Calculated properties

Compound  Case  Theory  Remark  Surface-normal component of the infrared intensity per cell [km/mol]
hydroxylated α-Al2O3(0001), with 15.3 bridging OH per nm²  band of the antisymmetric C-H stretch of CH3 bonded to C (mixed with the C-H stretch of CH2 bonded to two C; 2 modes per cell) at the reacting site after the step O-H* + Si(nPr)Cl3 → O-Si(nPr)Cl2* + HCl, 1.4 nm² cell  rev-vdW-DF2  not checked against measurements; the product may have lower forms  11
amorphous SiO$_{2}$ with 4.1 OH/nm²  band of the Si-O stretch of OH bonded to Si (mixed with the bend of OH bonded to Si; motion of the slab's own bonds; the higher in wavenumber of 2 such; one mode per cell) at the reacting site before the step O-H* + Si(nPr)(OMe)3 → O-Si(OMe)3* + C3H8, cell area 1.5 nm²  r²SCAN+rVV10  not checked against measurements; one small patch, and a learned potential made the glass  1.9
β-phase Si$_{3}$N$_{4}$ (0001) surface with areal densities of 6.0 NH$_{2}$/nm² and 6.0 NH/nm²  band of the N-H stretch of hydrogen-bonded NH2 bonded to Hf and Si (the lower in wavenumber of 2 such; one mode per cell) at the reacting site before the step N-HfCl2(NH2)* + NH3 → N-HfCl(NH2)2* + HCl (earlier: HfCl4 binds at N-H and loses Cl as HCl, then NH3 replaces the grafted group's Cl with NH2, releasing HCl), cell area 1.5 nm²  rev-vdW-DF2  not checked against measurements  13
uncovered (0001) face of ruthenium  band of the bend of CH bonded to two C and Ru (mixed with the bend of NH bonded to C and Ru; the 3rd highest in wavenumber of 7 such; one mode per cell) at the reacting site after the step aniline → NHPh* + H* (aniline dissociates at a bond to H), cell area 1.0 nm²  PBEsol  not checked against measurements; the product may have lower forms  0.5